DFT results

Formula, Space group, Case, Method, Remark, Result
gas-phase dissociative electron attachment e⁻ + ZnEt(nPr) → Zn(nPr)⁻ + C2H5, -, -, ωB97M-V//ωB97X-D3(BJ), not checked against measurements, thermochemical reaction threshold ΔE(0 K) 1.99 eV
zinc blende GaN with Ca on 16.7% of the cation sites and Ta on 8.33% of the cation sites, -, "stress-free, one quasi-random Ga36Ca8Ta4N48 cell", HSE06 on r2SCAN+rVV10 geometries, not checked against measurements, "VBO vs. wurtzite phase, anion-site alignment 0.49 eV; conduction-band offset relative to the wurtzite phase, aligned at the anions -0.29 eV"
the gas-phase reaction TiF4(NCMe) → TiF4 + MeCN, -, NCMe: acetonitrile, a collision-limit estimate on ωB97M-V//PBE0-D3(BJ), not checked against measurements, "log10(k∞,max/s⁻¹) at 200 °C 11.5; log10(k∞,max/s⁻¹) at 300 °C 12.4; log10(k∞,max/s⁻¹) at 400 °C 13.1"
4H-silicon carbide, P6₃mc, "complex of interstitial H and interstitial O (Hᵢ–Oᵢ), 4H polytype, charge -1, Cs symmetry, atom: the defect's O, with 1 C and 1 Si as neighbours", DFT (r2SCAN), the structure may be metastable in r2SCAN, C–O–Si bond angle 140 deg
bare monoclinic HfO2(-111), -, "ordered monolayer of the phosphonic acid C12H11O3P (R-PO(OH)2 → RPO3H* + H*, R = biphenyl-4-yl, H* on a surface anion), 2.29 molecules per nm², 1 per cell", rev-vdW-DF2, this kind of calculation missed its lab check; such tilts were far too large, tail tilt angle θ from the surface normal 57 deg
amorphous SiO2 with 4.1 OH per nm², -, "reaction C2H2N3* + H2 → triazole + H* at a full inhibitor layer of 1,2,4-triazole (bound by triazole + OH* → C2H2N3* + H2O; 3.4 per nm²), 1.45 nm² cell", r2SCAN+rVV10, this method missed its lab check on layers' densities and losses; one patch of a glass that a learned potential made; the slab has a lower form, "ETS − EIS, with the adsorbed state as initial state (IS) 1.34 eV; apparent activation energy relative to the separated reactants 1.24 eV; ΔE_rxn (separated reactants → adsorbed products) 0.03 eV; energy of the separated products relative to the separated reactants 0.73 eV; desorption energy E_des of the gas-phase product 0.70 eV"
gaseous SnBr3I, -, name: tribromoiodotin, CCSD(T)//ωB97X-D3(BJ), "not checked against measurements; probably a little low, as the bonds to iodine come out too short", vertical electron affinity (VEA) 1.59 eV; vertical detachment energy of the anion 3.30 eV
beta-silicon nitride, -, "interstitial Ti (Tiᵢ), M_tot = 2 μ_B at q = +2, M_tot = 3 μ_B at q = +1", hybrid DFT (HSE06), such values missed their lab check, "reorganization energy in charge state +2, from the optimized geometry of charge state +1 0.51 eV; mean number of phonons emitted (Huang–Rhys factor) on relaxing in charge state +2 from the charge +1 geometry 5.5; energy of the effective phonon mode at charge +2, 1D configuration coordinate for the +2/+1 transition 79 meV; reorganization energy in charge state +1, from the optimized geometry of charge state +2 0.50 eV; mean number of phonons emitted (Huang–Rhys factor) on relaxing in charge state +1 from the charge +2 geometry 5.4; energy of the effective phonon mode at charge +1, 1D configuration coordinate for the +2/+1 transition 76 meV"
BH₂N(CH₃)₂(a) → N(CH₃)₂(a) + BH₂(a) on the tungsten (110) surface, -, -, optB88-vdW//rev-vdW-DF2, "the same calculation in rev-vdW-DF2 missed its lab check; the barrier may be too low, as DFT didn't follow the whole path", activation energy from the adsorbed reactant 1.14 eV; TS energy vs. gas-phase reactant -1.44 eV
the reaction SiBr2I2* → SiBrI2* + Br* on Si-terminated C54-TiSi2(111), -, -, harmonic transition-state theory on optB88-vdW//rev-vdW-DF2, "the same calculation in rev-vdW-DF2 missed its lab check on barriers; the path may rise further; only an estimate, as no saddle converged; further bonds break past the saddle", "decadic logarithm of the forward rate coefficient in s⁻¹ at 200 °C 10.0; decadic logarithm of the forward rate coefficient in s⁻¹ at 300 °C 10.5; decadic logarithm of the forward rate coefficient in s⁻¹ at 400 °C 10.9; lg(k_rev/s⁻¹) at 300 °C, site-normalised, unit coverages 0.9; log10 of the reactive sticking coefficient at 300 °C -0.8"
Br + Ag system (two neutral atoms in free space), -, "lowest-energy electronic solution found, interaction potential in units of the bare nucleus–nucleus Coulomb energy", scalar-relativistic r2SCAN, not checked against measurements, interatomic screening function at 0.7 Å separation 0.0236; interatomic screening function at 0.8 Å separation 0.0166; interatomic screening function at 0.9 Å separation 0.0114; interatomic screening function at 1 Å separation 0.00773; interatomic screening function at 1.1 Å separation 0.00525; interatomic screening function at 1.2 Å separation 0.00358
free-standing brookite TiO₂(100) slab with 6 cation layers, -, "indices referred to a 9.2 × 5.4 × 5.1 Å cell, 1 × (2 N substituting for 3 O) per 28 Å² surface cell on each side", HSE06 on r2SCAN+rVV10 geometries, not checked against measurements; the k-mesh can miss a band edge, "electron affinity from the bulk CBM, averaged over both surfaces 3.50 eV"